Calculations on RhAsPo (space group P213) with r2SCAN+rVV10 yield a theoretical density of 10.27 g/cm³ and a crystal binding energy relative to isolated atoms of 4.18 eV per atom.